Computed values

| crystal | symmetry | functional | theoretical E$_g$ [eV] |
|---|---|---|---|
| C18H17ClFNOS | P21 | r2SCAN+rVV10 | 3.0 |